DFT results

r2SCAN+rVV10 with HSE06 band edges run on AlSb, Zr on the Al site (remark: this method missed its lab check on levels) finished: ZPL energy for hole capture by the 0 charge state = 0.94 eV, Franck-Condon shift d_FC for capture of a hole by a center of charge 0 = 0.08 eV, luminescence band width at room temperature for capture of a hole by the defect with charge 0 = 0.16 eV
HISS run on an O vacancy near the interface of orthorhombic Hf0.5Zr0.5O2(100) on amorphous SiO2, 1.8 Å into the amorphous SiO2 from interface 1, total charge 0, reaction: Si-Si + a free H atom → Si• + H-Si, or a bridge of H (remark: one path at one site in one model; an end point may not be fully relaxed; may include a change elsewhere in the stack; not checked against measurements) finished: energy of the initial state relative to the neutral site alone and a free H atom = 0.07 eV, energy of the transition state relative to the neutral site alone and a free H atom = 0.13 eV
r2SCAN + Landauer transport run on substitutional P on Ti sites at the (011) twin boundary in C54 TiSi2, 3.53 solute atoms per nm², with a the shortest axis and c the longest (remark: this method missed its lab check on pure metals' clean boundaries; may not be converged) finished: impurity-induced excess boundary resistance (resistance × area) = 1.21 fΩ m², resistance–area product (RA) = 2.04 fΩ m², average reflection probability R = 55.5 %, specific Landauer conductance (per unit area) = 0.2720 ×10¹⁵ S/m²
HSE06-D3(BJ)//r2SCAN+rVV10 run on Cl-terminated Ge(100)-(2×1), one Cl per dimer atom, etch step (*Ge)2GeCl2 + H(g) → (*Ge)GeHCl2 + *Ge• (H• breaking the Ge-Ge back bond; once the site has reacted with 1 Cl2), 1.28 nm² cell (remark: not checked against measurements; includes the strain of a crowded layer; its electronic state is in doubt) finished: energy of the product relative to the separated reactants = -1.90 eV, energy change of reaction from isolated reactants to product, best site found = -1.94 eV